substrate-free Hf0.5Zr0.5O2 film 6 cation layers thick, cut parallel to the (100) plane of the antipolar Pbca crystal, Miller indices referred to a 10.0 × 5.2 × 5.1 Å cell, alternating Hf and Zr planes, under +3% biaxial strain, clean surfaces
functional: r2SCAN+rVV10
remark: not checked against measurements
average bond length in cation layer 1 from the surface (averaged over both surfaces): 2.081 Å
average bond length in cation layer 2 from the surface (averaged over both surfaces): 2.161 Å
average bond length in cation layer 3 from the surface (averaged over both surfaces): 2.166 Å